* Si39C41 (P-4): r2SCAN bulk modulus K 230 GPa
* CuZr2N3 (R-3m): r2SCAN bulk modulus K 201 GPa
* B6Ho2Ir4Li7 (P4/mbm): PBEsol volume 12.0 Å³ per atom
* FeMnNi4Rh2 (P4mm), neutral Fe vacancy (V_Fe): r2SCAN change in total supercell magnetisation on introducing a vacancy -2.81 μB
* Hf8Zr8C12F9 (P-3m1): r2SCAN volume 13.0 Å³ per atom
* AcB6C3La2Ni6 (Immm): r2SCAN D_calc 7.45 g cm⁻³, energy above the convex hull of competing phases 30 meV atom⁻¹, E_coh 5.95 eV/atom, DOS(EF) 0.35 per eV per atom
* AlBeCuHgTe4 (I-4), (110) surface plane: r2SCAN+rVV10 surface formation energy 0.47 J/m²
* Cu10Ge3 (C2/m): r2SCAN D_calc 8.90 g cm⁻³, energy above the convex hull of competing phases 27 meV atom⁻¹, E_coh 3.86 eV/atom, DOS(EF) 0.28 per eV per atom
* AuTe2Y (Cm): r2SCAN+rVV10 net magnetic moment μ 0.00 μB per atom
* AgIrO3 (F-43m): r2SCAN enthalpy of formation -0.61 eV/atom
* BeGeO4Sr (P63), (10-10) surface plane: r2SCAN surface formation energy 1.48 J/m²
* cristobalite-type GeO2 (P41212), (102) surface plane: r2SCAN surface formation energy 1.06 J/m²
* C4In3Ta6 (R-3m): r2SCAN enthalpy of formation -0.52 eV/atom
* Al5Li4Mg4NaTe20Zn6 (I-4): r2SCAN shear modulus of elasticity 16 GPa, elastic modulus 43 GPa
* Gd3H2N3OSi (Cmc21): r2SCAN enthalpy of formation -1.57 eV/atom
* Li4TeO5 (P-1), (010) surface: r2SCAN (remark: may be polar) surface formation energy 1.11 J/m²